r2SCAN+rVV10 on rev-vdW-DF2 geometries predicts that an ordered monolayer of the alkene C8H8 (Ge-H* + R-CH=CH2 → Ge-CH2CH2R*, R = phenyl) on H-passivated Ge(111) surface with one H per top-layer Ge (remark: this kind of calculation missed its lab check) has a surface coverage giving the lowest energy per molecule, out of 3.61 and 4.81 of 3.61 molecules/nm². DFT-HSE06 predicts that the Y$_\text{Hf}$–La$_\text{Hf}$ pair in o-HfO$_{2}$ [Pca2$_{1}$, #29] (charge -1, spin 1/2, about C1 symmetry, nucleus: Hf with 7 O at 2.04 to 2.23 Å, 3.02 Å from the atom with the most spin) (remark: this charge is never the stable one; the electron may be partly the host's own) has a Voronoi spin population of the atom of -0.006 electrons and a d-orbital spin population in the atom's PAW sphere of -0.005 electrons. r2SCAN on HSE06 geometries predicts that the Zn$_\text{Ga}$–N$_\text{O}$ pair in β-Ga$_{2}$O$_{3}$ [C2/m, #12] (charge +3, spin 1/2, on the Ga site with 4 O at a mean 1.84 Å and the O site with 3 Ga at a mean 1.91 Å, about Cs symmetry, nucleus: Ga with 6 O at 1.86 to 2.25 Å, 2.62 Å from the atom with the most spin) (remark: the isotropic part lacks core polarization; in a test radical the isotropic part was over 25% off the all-electron value) has a Fermi contact term for ⁶⁹Ga of 48.2 MHz and an axial hyperfine coupling constant b of ⁶⁹Ga (with A∥ = a + 2b) of 2.87 MHz. DFT-r2SCAN predicts that an O vacancy near the interface of SiO2 on 4H-SiC(1-100) (4.4 Å into the amorphous SiO2 from interface 1, at a site bonded to 2 Si) (remark: one site in one model; one charge is only metastable; the same calculation in HSE06 missed its lab check) has a Fermi level above the 4H-SiC VBM at which charge states +1 and 0 have equal formation energy of -0.32 eV. DFT-r2SCAN gives B on Mg's site next to a vacancy of O in MgO [Fm-3m] (charge 0, Cs symmetry, local vibrational mode: the 2nd highest of 2, an asymmetric O-B-O stretch) (remark: may lie within the host's longitudinal optical band) a proportion of the vibrational mode's kinetic energy localised on the boron of the defect of 0.45, a mode kinetic energy fraction on O at 1.52 Å from the defect B atom (higher value of 2 such neighbors) of 0.13, a fraction of the mode's kinetic energy on an O atom 1.52 Å from the defect's B (smaller fraction of 2 such atoms) of 0.10, a mode KE fraction on one Mg (2.51 Å from defect B) of 0.03 and an angle between ⟨110⟩ and the displacement of the defect B atom of 5 °. DFT-HSE06 gives Os$_\text{Ti}$ in antiferrodistortive O$_{3}$SrTi (M$_{tot}$ = 1 μ_B at q = -1, M$_{tot}$ = 0 μ_B at q = -2) (remark: depends on the cell's size; may include a distortion of the host itself) a mass-weighted displacement ΔQ between charge states -1 and -2 of 1.33 amu^½ Å and a maximum atomic displacement between charge states -1 and -2 of 0.05 Å. harmonic transition-state theory on RPBE//rev-vdW-DF2 predicts that the decomposition of AlI$_{3}$* to AlI$_{2}$* + I* over Al/Co-terminated CoAl(110) in the presence of coadsorbed PF$_{3}$ (3.3 nm⁻²) (simulation cell of 0.91 nm² in the surface plane) (remark: the layer rearranges into a higher form than its reference, and a lower one may exist; may be too fast, as any rise to the separated fragments isn't counted) has a log10 of the reactive sticking coefficient at 300 °C, neglecting site blocking by the layer of -11.4. r2SCAN+rVV10 predicts that Ca-Hf co-doped wurtzite AlN with 16.7% Ca and 16.7% Hf on the cation sites ((0001) film, +3% biaxial strain, one Al$_{32}$Ca$_{8}$Hf$_{8}$N$_{48}$ SQS, lowest-barrier unconstrained switching path found, 48 f.u.) (remark: not checked against measurements) has a polarization reversal barrier of 36.7 meV per formula unit.